DFT results

r2SCAN+SOC run on Tl₂TeBr₆ (space group P4/mnc), conduction electrons finished: Seebeck coefficient at 600 K and a carrier concentration of 1e+18 cm⁻³ = -616 μV/K, Seebeck coefficient at 600 K and a carrier concentration of 1e+19 cm⁻³ = -418 μV/K, Seebeck coefficient at 600 K and a carrier concentration of 1e+20 cm⁻³ = -232 μV/K, Seebeck coefficient at 600 K and a carrier concentration of 1e+21 cm⁻³ = -82 μV/K
HSE06+SOC run on potassium hexafluoroarsenate (KAsF₆) (space group R3̄), hole transport (remark: The holes are so heavy that they may hop rather than move in bands, which the calculation assumes) finished: Seebeck coefficient at 600 K and a carrier concentration of 1e+18 cm⁻³ = 872 μV/K, Seebeck coefficient at 600 K and a carrier concentration of 1e+19 cm⁻³ = 674 μV/K, Seebeck coefficient at 600 K and a carrier concentration of 1e+20 cm⁻³ = 476 μV/K, Seebeck coefficient at 600 K and a carrier concentration of 1e+21 cm⁻³ = 280 μV/K
r2SCAN+SOC run on Cs2Zn3S4 (space group Ibam), electrons finished: Seebeck coefficient at 600 K and a carrier concentration of 1e+18 cm⁻³ = -530 μV/K, Seebeck coefficient at 600 K and a carrier concentration of 1e+19 cm⁻³ = -334 μV/K, Seebeck coefficient at 600 K and a carrier concentration of 1e+20 cm⁻³ = -161 μV/K, Seebeck coefficient at 600 K and a carrier concentration of 1e+21 cm⁻³ = -59 μV/K
r2SCAN+SOC run on CdZn₄Te₅ (space group P3m1), hole transport finished: Seebeck coefficient at 600 K and a carrier concentration of 1e+18 cm⁻³ = 431 μV/K, Seebeck coefficient at 600 K and a carrier concentration of 1e+19 cm⁻³ = 240 μV/K, Seebeck coefficient at 600 K and a carrier concentration of 1e+20 cm⁻³ = 109 μV/K
HSE06+SOC run on TiP2O6F2 (space group P-3m1), electrons finished: Seebeck coefficient at 600 K and a carrier concentration of 1e+18 cm⁻³ = -706 μV/K, Seebeck coefficient at 600 K and a carrier concentration of 1e+19 cm⁻³ = -508 μV/K, Seebeck coefficient at 600 K and a carrier concentration of 1e+20 cm⁻³ = -313 μV/K, Seebeck coefficient at 600 K and a carrier concentration of 1e+21 cm⁻³ = -154 μV/K
r2SCAN+SOC run on CaZrN2 (space group R-3m), holes (remark: The undoped crystal's own electrons and holes change the coefficient by 10 μV/K or more up to 10¹⁸ per cm³ at 900 K, and the second set's often at heavier doping and lower temperature too. Those values hang on the gap, and on giving electrons and holes the same relaxation time. r2SCAN usually makes a gap too narrow. HSE06 gives these bands a gap of 1.38 eV) finished: Seebeck coefficient at 600 K and a carrier concentration of 1e+18 cm⁻³ = 571 μV/K, Seebeck coefficient at 600 K and a carrier concentration of 1e+19 cm⁻³ = 376 μV/K, Seebeck coefficient at 600 K and a carrier concentration of 1e+20 cm⁻³ = 192 μV/K, Seebeck coefficient at 600 K and a carrier concentration of 1e+21 cm⁻³ = 79 μV/K
HSE06+SOC run on matsubaraite (Sr₄Ti₅Si₄O₂₂) (space group C2/m), conduction electrons finished: Seebeck coefficient at 600 K and a carrier concentration of 1e+18 cm⁻³ = -581 μV/K, Seebeck coefficient at 600 K and a carrier concentration of 1e+19 cm⁻³ = -383 μV/K, Seebeck coefficient at 600 K and a carrier concentration of 1e+20 cm⁻³ = -186 μV/K, Seebeck coefficient at 600 K and a carrier concentration of 1e+21 cm⁻³ = -33 μV/K
HSE06+SOC run on SbAsTeSe₂ (space group R3m), conduction electrons finished: Seebeck coefficient at 600 K and a carrier concentration of 1e+18 cm⁻³ = -283 μV/K, Seebeck coefficient at 600 K and a carrier concentration of 1e+19 cm⁻³ = -188 μV/K, Seebeck coefficient at 600 K and a carrier concentration of 1e+20 cm⁻³ = -109 μV/K
r2SCAN+SOC run on Rb₂NaRhF₆ (space group Fm3̄m), conduction electrons finished: Seebeck coefficient at 600 K and a carrier concentration of 1e+18 cm⁻³ = -765 μV/K, Seebeck coefficient at 600 K and a carrier concentration of 1e+19 cm⁻³ = -567 μV/K, Seebeck coefficient at 600 K and a carrier concentration of 1e+20 cm⁻³ = -369 μV/K, Seebeck coefficient at 600 K and a carrier concentration of 1e+21 cm⁻³ = -175 μV/K
r2SCAN+SOC run on Ag₂PtF₆ (space group R3̄), hole transport (remark: The holes are so heavy that they may hop rather than move in bands, which the calculation assumes) finished: Seebeck coefficient at 600 K and a carrier concentration of 1e+18 cm⁻³ = 906 μV/K, Seebeck coefficient at 600 K and a carrier concentration of 1e+19 cm⁻³ = 707 μV/K, Seebeck coefficient at 600 K and a carrier concentration of 1e+20 cm⁻³ = 509 μV/K, Seebeck coefficient at 600 K and a carrier concentration of 1e+21 cm⁻³ = 311 μV/K
r2SCAN+SOC run on calcium carbide-III, hole transport finished: Seebeck coefficient at 600 K and a carrier concentration of 1e+18 cm⁻³ = 819 μV/K, Seebeck coefficient at 600 K and a carrier concentration of 1e+19 cm⁻³ = 620 μV/K, Seebeck coefficient at 600 K and a carrier concentration of 1e+20 cm⁻³ = 422 μV/K, Seebeck coefficient at 600 K and a carrier concentration of 1e+21 cm⁻³ = 227 μV/K
r2SCAN+SOC run on Ag2TeS (space group Cmc21), electrons (remark: The undoped crystal's own electrons and holes change the coefficient by 10 μV/K or more up to 10²⁰ per cm³ at 300 K, up to 10²¹ at 600 K and up to 10²¹ at 900 K, and the second set's often at heavier doping and lower temperature too. Those values hang on the overlap, and on giving electrons and holes the same relaxation time. r2SCAN can close a real gap. HSE06 gives these bands no gap) finished: Seebeck coefficient at 600 K and a carrier concentration of 1e+18 cm⁻³ = -30 μV/K, Seebeck coefficient at 600 K and a carrier concentration of 1e+19 cm⁻³ = -30 μV/K, Seebeck coefficient at 600 K and a carrier concentration of 1e+20 cm⁻³ = -31 μV/K, Seebeck coefficient at 600 K and a carrier concentration of 1e+21 cm⁻³ = -32 μV/K